| Compound | Symmetry | Case | Theory | Remark | Result |
|---|---|---|---|---|---|
| α-PbO | P4/nmm | Y substitutional on Pb, 1 of 16 replaced | optB88-vdW | doubtful: the moment doesn't fit the electron count, so bands are partly filled on this k-mesh | cell spin magnetic moment 0.851 μ_B; largest local spin magnetic moment μ_spin 0.152 μ_B |
| VAl₂Cl₈ | C2/c | neutral Cl-on-vanadium antisite defect, 44 atoms per supercell | rVV10 | - | cell spin magnetic moment 8 μ_B; largest local spin magnetic moment μ_spin 2.344 μ_B |
| SbTeCl | - | neutral Te-on-Cl antisite in a sheet, 36-atom cell | GGA-PBEsol | - | cell spin magnetic moment 0.998 μ_B; largest local spin magnetic moment μ_spin 0.184 μ_B |
| Mg4P6N12S | I-43m | Ag substituting for Mg, 12.5% Ag | DFT-LDA | - | cell spin magnetic moment 1 μ_B; largest local spin magnetic moment μ_spin 0.263 μ_B |
| MgCdZn₂O₄ | I4̄ | neutral Mg vacancy, 32 atoms per supercell | GGA-PBEsol | doubtful: the moment doesn't fit the electron count, so bands are partly filled on this k-mesh | cell spin magnetic moment 1.876 μ_B; largest local spin magnetic moment μ_spin 0.316 μ_B |
| Rb2PdO2 | Immm | N substituting for O, 1 in 14 | GGA-PBEsol | - | cell spin magnetic moment 1 μ_B; largest local spin magnetic moment μ_spin 0.421 μ_B |
| SrMn₂F₆ | P3̄1m | neutral Li interstitial, 27 atoms per supercell | TM | doubtful: the moment doesn't fit the electron count, so bands are partly filled on this k-mesh | cell spin magnetic moment 30.11 μ_B; largest local spin magnetic moment μ_spin 4.570 μ_B |
| stannite Cu₂ZnGeTe₄ | - | Mn substitutional on Ge, 1 of 4 replaced | r²SCAN | doubtful: the moment doesn't fit the electron count, so bands are partly filled on this k-mesh | cell spin magnetic moment 3.891 μ_B; largest local spin magnetic moment μ_spin 4.272 μ_B |
| CaCu₃O₄ | Cmmm | Ba substitutional on Ca, 1 of 4 replaced | r²SCAN | - | cell spin magnetic moment 4 μ_B; largest local spin magnetic moment μ_spin 0.575 μ_B |
| Lu₂MnSe₄ | I4₁/amd | Hf substitutional on Lu, 1 of 8 replaced | optPBE-vdW | doubtful: the moment doesn't fit the electron count, so bands are partly filled on this k-mesh | cell spin magnetic moment 19.22 μ_B; largest local spin magnetic moment μ_spin 4.160 μ_B |
| Na₂Te₃Mo₃O₁₆ | C2 | neutral O vacancy (site 6 of 8), 24 atoms per supercell | r2SCAN-L | - | cell spin magnetic moment 0.000 μ_B; largest local spin magnetic moment μ_spin 0.777 μ_B |
| MgCd₅Te₆ | P2 | In substitutional on Cd (site 3 of 3), 1 of 10 replaced | DD-RSH-CAM | doubtful | cell spin magnetic moment 1 μ_B |
| SrB2S4 | Cc | Cl substituting for S (site 2 of 4), 1 in 24 | r²SCAN | - | cell spin magnetic moment 1 μ_B; largest local spin magnetic moment μ_spin 0.264 μ_B |
| alpha-Li₃N | - | S substitutional on N, 1 of 8 replaced | r²SCAN | doubtful: the moment doesn't fit the electron count, so bands are partly filled on this k-mesh | cell spin magnetic moment 0.704 μ_B; largest local spin magnetic moment μ_spin 0.014 μ_B |
| TaNbO₅ | Cc | neutral H interstitial, 28 atoms per supercell | MVS | - | cell spin magnetic moment 1 μ_B; largest local spin magnetic moment μ_spin 0.625 μ_B |
| GaAlP2 | Pmm2 | neutral Ga vacancy (site 2 of 2), 48-atom cell | DFT-LDA | doubtful: the moment doesn't fit the electron count, so bands are partly filled on this k-mesh | cell spin magnetic moment 0.770 μ_B; largest local spin magnetic moment μ_spin 0.247 μ_B |
| Hf₃Sn₂S₃Se₇ | P3m1 | neutral S vacancy (site 2 of 3), 45 atoms per supercell | r2SCAN+rVV10 | doubtful: the moment doesn't fit the electron count, so bands are partly filled on this k-mesh | cell spin magnetic moment 1.38 μ_B; largest local spin magnetic moment μ_spin 0.222 μ_B |
| FeNi₂GeO₆ | R3 | Sb substitutional on Ge, 1 of 4 replaced | HSE | - | cell spin magnetic moment 33 μ_B; largest local spin magnetic moment μ_spin 4.143 μ_B |
| GdMnGe2O7 | Cmme | F substituting for O (next to 2 Ge), 1 in 28 | GGA-PBEsol | - | cell spin magnetic moment 45 μ_B; largest local spin magnetic moment μ_spin 6.878 μ_B |
| K₃OBr | P4/mbm | neutral Br vacancy, 30 atoms per supercell | optPBE-vdW | - | cell spin magnetic moment 0.979 μ_B; largest local spin magnetic moment μ_spin 0.013 μ_B |
| Na₅MoNO₄ | Cmcm | Ge substitutional on N, 1 of 4 replaced | r²SCAN | - | cell spin magnetic moment 1 μ_B; largest local spin magnetic moment μ_spin 0.260 μ_B |
| InTeH | P1 | Zr substitutional on In (site 2 of 2), 1 of 8 replaced | PBEsol+SOC | - | cell spin magnetic moment 0.997 μ_B; largest local spin magnetic moment μ_spin 0.464 μ_B; maximum absolute local orbital moment 0.039 μ_B |
| NaH₃N₂C₂O₃ | P2₁/m | F substitutional on O (site 1 of 3), 1 of 12 replaced | r²SCAN | - | cell spin magnetic moment 1 μ_B; largest local spin magnetic moment μ_spin 0.343 μ_B |
| GeSbF5 | P1 | Sn substituting for Sb (site 2 of 2), 1 in 4 | rVV10 | - | cell spin magnetic moment 1 μ_B |